Computed values

Compound & Theory & Remark & Result \\
\hline
surface reaction WOF_ads → WO_ads + F_ads on single-crystal W(110) & harmonic transition-state theory on RPBE//rev-vdW-DF2 & - & log₁₀ of the forward rate constant k_f (s⁻¹) at 200 °C -2.2; log₁₀ of the forward rate constant k_f (s⁻¹) at 300 °C 0.4; log₁₀ of the forward rate constant k_f (s⁻¹) at 400 °C 2.2; base-10 logarithm of the per-site reverse rate constant in s⁻¹ at 300 °C and unit coverages 11.2 \\
step from cyclo[C(C(C)(CH₂))CHCHCCHCH]* and O* (initial state) to cyclo[C(C(C)(CH))CHCHCCHCH]* and OH* (final state) on the Ru(101̄1) facet & harmonic transition-state theory on optB88-vdW//rev-vdW-DF2 & the same calculation in rev-vdW-DF2 missed its lab check on barriers & log10 k_fwd (s⁻¹ per site, unit coverages) at 200 °C -4.1; log10 k_fwd (s⁻¹ per site, unit coverages) at 300 °C -1.0; log10 k_fwd (s⁻¹ per site, unit coverages) at 400 °C 1.2; base-10 logarithm of the per-site reverse rate constant in s⁻¹ at 300 °C and unit coverages 3.8 \\
the reaction cyclo[CH(O)CHCHCHCHCH]* + O* → cyclo[CCHCH(O)CHCHCH]* + OH* on Mo(321) & harmonic transition-state theory on optB88-vdW//rev-vdW-DF2 & the same calculation in rev-vdW-DF2 missed its lab check on barriers & log10 k_fwd (s⁻¹ per site, unit coverages) at 200 °C -2.2; log10 k_fwd (s⁻¹ per site, unit coverages) at 300 °C 0.5; log10 k_fwd (s⁻¹ per site, unit coverages) at 400 °C 2.4; base-10 logarithm of the per-site reverse rate constant in s⁻¹ at 300 °C and unit coverages 6.7 \\
the reaction HCO* → CO* + H* on Al/Sc-terminated Al3Sc(111) & harmonic transition-state theory on rev-vdW-DF2 & this method missed its lab check on barriers & log₁₀ of the forward rate constant k_f (s⁻¹) at 200 °C 6.0; log₁₀ of the forward rate constant k_f (s⁻¹) at 300 °C 7.5; log₁₀ of the forward rate constant k_f (s⁻¹) at 400 °C 8.6; base-10 logarithm of the per-site reverse rate constant in s⁻¹ at 300 °C and unit coverages 6.9 \\